DFT results

crystal; space group; case; theory; remark; average electron effective mass [m_e]
BiSbAs2O10; P-1; +2% biaxial strain in the (100) plane; DFT (PBE); -; 0.72
W2Mo2S7Se; -; sheet; DFT (PBE); -; 0.42
1T-HfSe2; #164; -; vdW-DF2; -; 0.59
GeSi2O6; #5; -; DFT (PBEsol); -; 0.52
BaCdAsF; #129; on the lattice of BaCdSbF; DFT (PBE); -; 0.23
TiSnO4; Pnc2; -; r2SCAN meta-GGA; doubtful; 1.46
YLuO3; #156; -; DFT (PBE); -; 0.80
AgBiSbCl; #160; at 1 GPa; DFT (PBE); doubtful; 0.11
Mg2Cd3SeTe4; Cm; on the lattice of Mg2Zn3SeTe4; mBJ; -; 0.22
CaCN2; #166; -2.4% uniaxial strain along [11-20]; SCAN; -; 0.59
PbSi4C5; #160; -; mBJ; -; 0.36
Cd6HgTe7; #160; -; revTPSS; -; 0.04